Calculated properties

Crystal; Case; Functional; Remark; Result
reaction cyclo[CH2CH2CHCHCH]* → CpH* + H* on Al/Cu-terminated θ-CuAl2(101); -; RPBE//rev-vdW-DF2; -; reaction barrier measured from the adsorbed reactant 0.83 eV
Ga2O3 in the amorphous phase; "Ga atom (bonded to 4 O; 3.34 Å from the defect) at interstitial H (charge +1; as a hydroxyl; nearest metals Ga at 2.4 Å, Ga at 2.4 Å, Ga at 2.8 Å, Ga at 3.0 Å and Ga at 3.3 Å)"; LAK on r2SCAN geometries; "such values missed their lab check; a learned potential made the glass"; NQCC C_Q for Ga-71 10.4 MHz
clean TiN(100); one impact of a neutral 35 eV Ar atom, incident along the normal, aimed at a point 0.1 Å from the highest Ti atom, on a line that passes 0.10 Å from Ti 0.2 Å below the top and 0.10 Å from N 2.2 Å below the top, slab at 0 K; r2SCAN molecular dynamics; one trajectory, not a mean; "Ar projectile depth at deepest penetration (from the topmost host atom, positive downward) -1.02 Å; projectile–N distance of closest approach 2.30 Å; projectile–Ti distance of closest approach 1.43 Å; maximum E_recoil over all Ti atoms of the slab 20.93 eV; maximum E_recoil over all N atoms of the slab 5.76 eV"
gas-phase ion-pair formation e⁻ + BMe2(OtBu) → BMe2⁺ + OtBu⁻ + e⁻; -; CCSD(T)//ωB97X-D3(BJ); not checked against measurements; thermochemical threshold E_th(0 K) 10.04 eV
reaction Ru(acac)2(CO)2(g) → Ru(s) + 3 C2H4(g) + 6 CO(g) + H2(g); acac: acetylacetonate; ωB97M-V with measured sublimation enthalpies; this method missed its lab check; enthalpy change of the reaction at 298 K 5.99 eV
additional N atom in a-Ti35Si22N43; in one cell, at the highest saddle of the easiest endless path, with nearby atoms Si 1.81, Ti 1.93, Ti 1.95, Si 1.98 Å away, without zero-point energy; DFT (r2SCAN); "not checked against measurements; exchange with the host's own atoms wasn't searched, and may be easier; for H in metallic glasses such barriers are mostly above the measured ones; a learned potential made the glass"; "per-atom activation energy of the permeation coefficient with N2 gas as the reference state 0.22 eV; diffusion energy barrier 1.89 eV"
wurtzite InN; point defect Au(i), with the pure elements as reservoirs; r2SCAN with HSE06 band edges; "an unsure finite-size correction; a lower state may be missing; not checked against measurements"; "E_form (E_F at midgap) 2.90 eV; ground-state defect charge for E_F − E_V = E_g/2 1 e"
product complex of the gas-phase abstraction WH2Cp2 + F → WHCp2 + HF; doublet; ωB97M-V//ωB97X-D3(BJ); "not checked against measurements; strong spin-orbit coupling is left out"; ΔH_298 with respect to the isolated reactants -298.5 kJ/mol